{"formula": "gaseous SnCl3(NC4H8)", "case": "name: trichloro(pyrrolidino)tin", "xc": "G0W0@ωB97X-D3(BJ)//ωB97X-D3(BJ)", "remark": "not checked against measurements", "ionization energy of occupied level 14, counted from the highest, degenerate levels grouped [eV]": 17.0, "ionization energy of occupied level 15, counted from the highest, degenerate levels grouped [eV]": 17.7, "ionization energy of occupied level 16, counted from the highest, degenerate levels grouped [eV]": 19.6, "ionization energy of occupied level 17, counted from the highest, degenerate levels grouped [eV]": 19.8, "ionization energy of occupied level 18, counted from the highest, degenerate levels grouped [eV]": 23.7, "ionization energy of occupied level 19, counted from the highest, degenerate levels grouped [eV]": 24.3}
{"formula": "gaseous Zn(NEt2)2", "case": "name: bis(diethylamido)zinc", "xc": "G0W0@ωB97X-D3(BJ)//ωB97X-D3(BJ)", "remark": "not checked against measurements", "ionization energy of occupied level 14, counted from the highest, degenerate levels grouped [eV]": 15.3, "ionization energy of occupied level 15, counted from the highest, degenerate levels grouped [eV]": 15.9, "ionization energy of occupied level 16, counted from the highest, degenerate levels grouped [eV]": 16.4, "ionization energy of occupied level 17, counted from the highest, degenerate levels grouped [eV]": 16.5, "ionization energy of occupied level 18, counted from the highest, degenerate levels grouped [eV]": 16.6, "ionization energy of occupied level 19, counted from the highest, degenerate levels grouped [eV]": 19.0}
{"formula": "gaseous GaCl3(thf)", "case": "name: trichloro(tetrahydrofuran)gallium", "xc": "G0W0@ωB97X-D3(BJ)//ωB97X-D3(BJ)", "remark": "not checked against measurements", "ionization energy of occupied level 14, counted from the highest, degenerate levels grouped [eV]": 18.3, "ionization energy of occupied level 15, counted from the highest, degenerate levels grouped [eV]": 18.6, "ionization energy of occupied level 16, counted from the highest, degenerate levels grouped [eV]": 21.0, "ionization energy of occupied level 17, counted from the highest, degenerate levels grouped [eV]": 21.1, "ionization energy of occupied level 18, counted from the highest, degenerate levels grouped [eV]": 24.1, "ionization energy of occupied level 19, counted from the highest, degenerate levels grouped [eV]": 24.7}
{"formula": "gaseous MgCp2(OH2)", "case": "name: aquabis(cyclopentadienyl)magnesium", "xc": "G0W0@ωB97X-D3(BJ)//ωB97X-D3(BJ)", "remark": "not checked against measurements", "ionization energy of occupied level 14, counted from the highest, degenerate levels grouped [eV]": 26.3, "ionization energy of occupied level 15, counted from the highest, degenerate levels grouped [eV]": 33.8}
{"formula": "gaseous 2-C5F8", "case": "name: octafluoro-2-pentyne", "xc": "G0W0@ωB97X-D3(BJ)//ωB97X-D3(BJ)", "remark": "not checked against measurements", "ionization energy of occupied level 14, counted from the highest, degenerate levels grouped [eV]": 24.7, "ionization energy of occupied level 15, counted from the highest, degenerate levels grouped [eV]": 26.2, "ionization energy of occupied level 16, counted from the highest, degenerate levels grouped [eV]": 27.2, "ionization energy of occupied level 17, counted from the highest, degenerate levels grouped [eV]": 39.0, "ionization energy of occupied level 18, counted from the highest, degenerate levels grouped [eV]": 40.4}
{"formula": "gaseous Zn(OH)(dmap)", "case": "name: (1-dimethylamino-2-propoxo)(hydroxo)zinc", "xc": "G0W0@ωB97X-D3(BJ)//ωB97X-D3(BJ)", "remark": "not checked against measurements", "ionization energy of occupied level 14, counted from the highest, degenerate levels grouped [eV]": 15.3, "ionization energy of occupied level 15, counted from the highest, degenerate levels grouped [eV]": 16.0, "ionization energy of occupied level 16, counted from the highest, degenerate levels grouped [eV]": 16.2, "ionization energy of occupied level 17, counted from the highest, degenerate levels grouped [eV]": 16.4, "ionization energy of occupied level 18, counted from the highest, degenerate levels grouped [eV]": 16.5, "ionization energy of occupied level 19, counted from the highest, degenerate levels grouped [eV]": 17.0}
{"formula": "gaseous tmeda", "case": "name: tetramethylethylenediamine", "xc": "G0W0@ωB97X-D3(BJ)//ωB97X-D3(BJ)", "remark": "not checked against measurements", "ionization energy of occupied level 14, counted from the highest, degenerate levels grouped [eV]": 21.6, "ionization energy of occupied level 15, counted from the highest, degenerate levels grouped [eV]": 22.8, "ionization energy of occupied level 16, counted from the highest, degenerate levels grouped [eV]": 23.9, "ionization energy of occupied level 17, counted from the highest, degenerate levels grouped [eV]": 28.1, "ionization energy of occupied level 18, counted from the highest, degenerate levels grouped [eV]": 28.7}
{"formula": "gaseous InMe(NMe2)2", "case": "name: bis(dimethylamido)(methyl)indium", "xc": "G0W0@ωB97X-D3(BJ)//ωB97X-D3(BJ)", "remark": "not checked against measurements", "ionization energy of occupied level 14, counted from the highest, degenerate levels grouped [eV]": 21.7, "ionization energy of occupied level 15, counted from the highest, degenerate levels grouped [eV]": 22.5, "ionization energy of occupied level 16, counted from the highest, degenerate levels grouped [eV]": 23.8, "ionization energy of occupied level 17, counted from the highest, degenerate levels grouped [eV]": 23.8, "ionization energy of occupied level 18, counted from the highest, degenerate levels grouped [eV]": 27.0}